DFT results

r2SCAN run on interstitial B at the Σ5 (210)[001] symmetric tilt grain boundary in CsCl-type NiAl, one B atom per 0.37 nm² of boundary, pulled along its normal at 0 K with the lateral lattice held, 88-site bicrystal 5.7 Å across at its narrowest with boundaries 14 Å apart finished: ½(σxx + σyy) at peak σzz, z along the loading normal, tension positive = 10.7 GPa, shear component of the traction on the boundary plane at the maximum normal stress = 0.0 GPa